| formula | symmetry | case | functional | remark | result |
|---|---|---|---|---|---|
| gas-phase reaction Sr(C5Me5)2 + NH3 → Sr(C5Me5)(NH2) + C5Me5H | - | - | ωB97M-V//PBE0-D3(BJ) | not checked against measurements | enthalpy change of the reaction at 298 K 130.0 kJ mol⁻¹; ΔG (298 K, 1 bar) 112 kJ mol⁻¹; ΔG (500 K, 1 bar) 98 kJ mol⁻¹; ΔG (700 K, 1 bar) 83 kJ mol⁻¹ |
| Al | No. 225 | free-standing wire, 0.95 nm across and running along [111],, 31 atoms in one repeat length | RPBE on rescaled r2SCAN geometries | - | Fermi-level DOS per atom 0.854 states/(eV atom) |
| Pt2Si | No. 139 | mode I cleavage on (101), cut between atomic planes 1.64 Å apart, with Pt outermost on both sides | r²SCAN | not checked against measurements | ideal work of separation to form two surfaces relaxed with (1×1) periodicity 2.81 J m⁻²; sum of the unrelaxed surface energies of the two cleavage faces (γ1 + γ2) 3.29 J m⁻²; ideal cleavage strength (rigid separation) 24.6 GPa; crack opening at the maximum of the traction–separation curve 0.45 Å; unrelaxed cleavage energy per broken bond 0.58 eV |
| two-atom system of uncharged Be and B in free space | - | lowest state found, E(AB) − E(A) − E(B) | scalar-relativistic MP2 | not checked against measurements | E_int at R = 0.05 Å 4340.9 eV; E_int at R = 0.07 Å 2808.6 eV; E_int at R = 0.1 Å 1722.4 eV; E_int at R = 0.125 Å 1247.0 eV; E_int at R = 0.15 Å 944.8 eV; E_int at R = 0.2 Å 586.0 eV |
| the reaction Ta((CH3)3CN)(N(CH3)2)2(NH3)* → Ta((CH3)3CN)(HN(CH3)2)(N(CH3)2)(NH2)* on N-terminated ε-TaN(10-11) | - | - | harmonic transition-state theory on r2SCAN+rVV10//rev-vdW-DF2 | the same calculation in rev-vdW-DF2 missed its lab check on barriers | lg(k_fwd/s⁻¹) at 200 °C 6.4; lg(k_fwd/s⁻¹) at 300 °C 7.6; lg(k_fwd/s⁻¹) at 400 °C 8.4; 300 °C reverse rate constant, log10(k/s⁻¹) 5.2 |
| amorphous InGaZnO4 (cooled at 270 K/ps) | - | Ga atom (bonded to 5 O; 2.44 Å from the defect) at interstitial H (charge +1; as a hydroxyl; nearest metals Ga at 2.4 Å, Zn at 2.5 Å, Zn at 2.6 Å, In at 2.9 Å and Zn at 2.9 Å) | LAK on r2SCAN geometries | such values missed their lab check; a learned potential made the glass; includes a lasting rearrangement of the glass | nuclear quadrupole coupling constant C_Q of ⁷¹Ga 22.1 MHz |
| the gas-phase dissociative electron attachment e⁻ + Mo(NtBu)2Me → Mo(NtBu)2 + CH3⁻ | - | - | ωB97M-V//ωB97X-D3(BJ) | not checked against measurements; a ground state's spin is unsure | thermodynamic energy threshold E_thr at 0 K 2.90 eV |
| H⁻ formation from gaseous Si(O)H2 by electron-induced ion-pair dissociation, leaving a rearranged Si(O)H⁺ fragment | - | - | CCSD(T)//ωB97X-D3(BJ) | not checked against measurements | thermodynamic energy threshold E_thr at 0 K 9.07 eV |
| gas-phase dissociative electron attachment e⁻ + SiH3(dmp) → SiH3 + dmp⁻ | - | dmp: 3-dimethylaminopropyl | ωB97M-V//ωB97X-D3(BJ) | not checked against measurements | thermodynamic energy threshold E_thr at 0 K 3.68 eV |
| dissociation of adsorbed Si2H6 into SiH3SiH2* and H* on Si-terminated NbSi2(10-12) | - | - | r2SCAN+rVV10//rev-vdW-DF2 | the same calculation in rev-vdW-DF2 missed its lab check; it probably has a faster way to split | intrinsic activation energy of the surface step, from the adsorbed reactant 0.00 eV; ETS − E(gas-phase reactant) -1.00 eV |
| amorphous In-Ga-Zn oxide (In:Ga:Zn = 2:2:1) | - | O atom (bonded to 1 In and 2 Zn at 1.87 to 2.10 Å), defect-free, quenched sample 7 | r²SCAN | such values missed their lab check; a learned potential made the glass | oxygen-17 quadrupolar coupling C_Q 4.89 MHz; quadrupolar asymmetry parameter ηQ 0.38 |
| MoCl4⁻ + F dissociation channel of electron attachment to an isolated MoFCl4 molecule | - | - | B2GP-PLYP-D3(BJ)//ωB97X-D3(BJ) | not checked against measurements | thermodynamic energy threshold E_thr at 0 K 0.71 eV |
| thermal ALD of rhodium on Rh(111) with RhCp(CO)2 as the precursor and CH3OH as the co-reactant | - | doses: 10 Pa for 2 s then 100 Pa for 10 s, with 5 s purges | a mean-field microkinetic model on r2SCAN+rVV10//rev-vdW-DF2 (worse than guessing on published processes) | this model missed its lab check; the model has no sink for the precursor's carbon, so any that stays limits growth; the slab's lower magnetic state isn't used; no growth of Rh, with solid C favoured; that may be false, as this functional puts deposition too far uphill | net Rh growth per cycle at 100 °C 0.00 atoms/nm²; net Rh growth per cycle at 200 °C 0.00 atoms/nm²; net Rh growth per cycle at 300 °C 0.00 atoms/nm²; net Rh growth per cycle at 400 °C 0.00 atoms/nm² |
| Ge | No. 227 | relaxed shear on the (111) plane in the [11-2] direction at a fixed hydrostatic pressure of −2 GPa, stress and strain measured from equilibrium at that pressure | r²SCAN | - | ΔV/V0 at shear strain γ = 21% -0.4 %; ΔV/V0 at shear strain γ = 24.5% -0.7 %; ΔV/V0 at shear strain γ = 28% -1.2 %; ΔV/V0 at shear strain γ = 31.5% -1.9 %; ΔV/V0 at shear strain γ = 35% -2.4 %; ΔV/V0 at shear strain γ = 38.5% -3.0 % |
| amorphous TiO2 with 4.1 OH per 100 Å² of surface | - | reaction [C2H3O2]* + MoO2Cl2 → Cl* + [C2H3O2]MoO2Cl* at a full inhibitor layer of acetic acid (bound by AcOH + OH* → C2H3O2* + H2O; 4.1 per nm²), less one molecule per cell,, surface cell area 1.46 nm² | rev-vdW-DF2//r2SCAN+rVV10 | not checked against measurements; from a constrained structure, not a true saddle; one patch of a glass that a learned potential made | transition-state energy referenced to the reactants at infinite separation -0.21 eV; activation energy from the adsorbed state 0.56 eV |
| polar dissociation of an isolated TiClBr2 molecule to TiClBr⁺ and Br⁻ by electron impact | - | - | CCSD(T)//ωB97X-D3(BJ) | not checked against measurements | thermodynamic energy threshold E_thr at 0 K 8.63 eV |
| gaseous SiClI | - | name: chloroiodosilylene | r2SCAN-D4//ωB97X-D3(BJ) | this method's mean absolute error is over its lab check's limit | first vertical ionization energy 9.15 eV |
| Cl-terminated m-HfO2(-111) (9.2 Cl nm⁻²) | - | reaction Hf* + 4 Cl* + Hhfac(g) → Hf vacancy + HfCl3(hfac)(g) + HCl(g) at a top Hf atom (originally bonded to 4 O and 3 Cl), 1.31 nm² supercell | r2SCAN+rVV10 | this method missed its lab check on which materials etch; includes the strain of a crowded layer; may include a rearrangement of the surface | overall reaction energy per atom removed 1.29 eV |
| Ru-on-Al substitutional defect at a CsCl-type RuAl Σ5 (310)[001] symmetric tilt CSL boundary | - | solute coverage 1.18 atoms/nm² | GGA-PBEsol | not checked against measurements | E_seg at the most stable site vs. the same site type in bulk RuAl (negative if bound) -0.72 eV |
| thermal ALD of NiSi on Ni/Si-terminated NiSi(111) from Ni(CH2CHCH2)2, then SiCl4, then H2 | - | doses: 10 Pa for 2 s then 100 Pa for 10 s then 100 Pa for 10 s, with 5 s purges | a mean-field microkinetic model on rev-vdW-DF2 (worse than guessing on published processes) | this model missed its lab check; growth from the precursor alone may be false; the model has no sink for the precursor's carbon, so any that stays limits growth; unlimited, CVD-like growth from an endless supply of gas, off the film's composition, with solid C favoured; the precursor alone deposits more if its residues can form a compound | net Ni growth per cycle at 400 °C 4.5 atoms/nm²; net Si growth per cycle at 400 °C 0.00 atoms/nm² |
| adsorbate-free InN(10-10) | - | reaction Be (adatom) + In (top layer) → Be (top layer) + In (adatom) (an adatom's exchange into the top layer), 1.61 nm² supercell | HSE06-D3(BJ)//r2SCAN+rVV10 | not checked against measurements; a carrier lies partly on the slab's underside | activation energy for the back reaction 2.34 eV |
| Rh-for-Nb substitution in amorphous Ni60Nb40 | - | unweighted average over sites | r²SCAN | a learned potential made the glass | QB(Rh) -0.77 e; V_Bader(Rh) 17.9 Å³; magnetic moment on Rh 0.0 μ_B; separation of the rhodium atom from its closest neighbor 2.61 Å |
| amorphous Ga-Zn oxide (Ga:Zn = 1:2) | - | O atom (bonded to 4 Zn; 2.68 Å from the defect) at an O vacancy holding two H (charge 0; as two H on metals; the missing O was bonded to 1 Ga and 3 Zn; nearest metals Zn at 1.6 Å, Ga at 1.9 Å, Zn at 1.9 Å, Zn at 3.0 Å and Zn at 3.2 Å) | HSE06 on r2SCAN geometries | such values missed their lab check; a learned potential made the glass | oxygen-17 quadrupolar coupling C_Q 3.08 MHz |
| the gas-phase dissociation WH2F3 → WH2F2 + F | - | - | ωB97M-V//ωB97X-D3(BJ) | not checked against measurements; a ground state's spin is unsure | bond cleavage energy at 0 K 4.70 eV |